{"compound": "Ba4 F4 Ir3 Rh1 Sb4", "space_group": "I-42m, No. 121", "method": "PET-MAD-S 1.6 (machine-learned potential)", "formation energy per atom [eV/atom]": -2.0}
{"compound": "Al1 Pd6 Sn2", "space_group": "P-62m, No. 189", "system": "zinc substituting for tin (Zn_Sn), 25% Zn substitution", "method": "DFT (r2SCAN)", "unit cell dimension a [angstrom]": 7.148, "lattice parameter c [angstrom]": 3.204, "avg. dopant–NN distance (9 neighbors) [angstrom]": 2.674, "relative change in volume per atom [%]": -3.286}
{"compound": "Cu4 S3 Tl1", "space_group": "P4/mmm, No. 123", "system": "neutral vacancy on the sulfur sublattice (V_S) (8-fold site), cell size N_atoms = 32", "method": "hybrid DFT (HSE06)", "DOS near EF (about ±0.4 eV) [states/eV per atom]": 0.401}
{"compound": "Al2 Fe1 Mn1 Rh2 Ti2", "space_group": "P-4m2, No. 115", "system": "neutral vacancy on the aluminum sublattice (V_Al), cell size N_atoms = 32", "method": "r2SCAN+rVV10", "remark": "doubtful", "DOS near EF (about ±0.4 eV) [states/eV per atom]": 0.550, "spin polarization around the Fermi energy [%]": 0.85, "total spin magnetic moment of the cell [Bohr magnetons]": 5.903, "largest single-site spin moment (m_max) [Bohr magnetons]": 3.553}
{"compound": "Ga1 I4 K2 Na1", "space_group": "P2/m, No. 10", "system": "selenium substituting for iodine (Se_I) (next to 2 Ga, 3 K and 1 Na), 6.25% Se substitution", "method": "DFT (r2SCAN)", "remark": "doubtful: the cell's symmetry or starting geometry may have kept it from a lower structure", "largest single-site spin moment (m_max) [Bohr magnetons]": 0.197}
{"compound": "ordered In0.375Al0.625P0.75As0.25", "space_group": "Pm, No. 6", "system": "hafnium substituting for indium (Hf_In) (site 2 of 3), 1 out of 6", "method": "DFT (r2SCAN)", "unit cell dimension a [angstrom]": 6.966, "unit-cell parameter b [angstrom]": 4.025, "lattice parameter c [angstrom]": 13.28, "avg. dopant–NN distance (4 neighbors) [angstrom]": 2.517, "relative change in volume per atom [%]": -0.046}
{"compound": "Ni2 P2 Ta1", "space_group": "P-3m1, No. 164", "method": "hybrid DFT (HSE06)", "DOS near EF (about ±0.2 eV) [states/eV per atom]": 0.368}
{"compound": "Ge2 Si2 Sn3", "space_group": "P1, No. 1", "system": "neutral germanium-on-tin antisite (Ge_Sn) (next to 3 Ge and 1 Sn), cell size N_atoms = 28", "method": "DFT (LDA)", "calculated HOMO-LUMO energy gap ΔEHL [eV]": 0.000}
{"compound": "Co1 Cr1 P1", "space_group": "Pnma, No. 62", "method": "hybrid DFT (HSE06)", "DOS near EF (about ±0.4 eV) [states/eV per atom]": 0.219, "spin polarization around the Fermi energy [%]": -19.18, "largest single-site spin moment (m_max) [Bohr magnetons]": 2.946}
{"compound": "Al1 C4 Ru1 Ti6", "space_group": "P-6m2, No. 187", "system": "silicon substituting for aluminum (Si_Al), 1 out of 4", "method": "optB88-vdW", "remark": "doubtful: it includes the strain energy of another functional's geometry", "substitution energy E_sub [eV]": -0.3}
{"compound": "C14 Laves phase BaMg2", "system": "(10-10) face, 17.0 Å thick film", "method": "DFT (r2SCAN)", "surface energy σ [J m⁻²]": 0.5}
{"compound": "Ba1 Bi1 H1 Mg1", "space_group": "P4/nmm, No. 129", "system": "(101) face, 8.4 Å thick film", "method": "DFT (LDA)", "remark": "doubtful: it includes the strain energy of another functional's geometry", "surface energy σ [J m⁻²]": 0.6}